DFT results

a free-standing (100) film of 6 cation layers cut from cubic (fluorite, Fm-3m) CeO2 (with 1 × (O replaced by NH) on each face per 29 Å² cell) was studied in LDA on r2SCAN+rVV10 geometries (remark: not checked against measurements; sensitive to the arrangement of H), where its absolute vacuum-level difference between the two surfaces equals 0.00 eV. an unsupported 6-cation-layer (010) slab cleaved from ferroelectric o-Hf0.5Zr0.5O2 (Pca21) (1:1 replacement of O with NH on both faces, 2 per face per 27 Å² cell, Hf and Zr occupying alternate planes, polar along c) was studied in r2SCAN on r2SCAN+rVV10 geometries (remark: not checked against measurements; sensitive to the arrangement of H), where its absolute vacuum-level difference between the two surfaces equals 0.02 eV.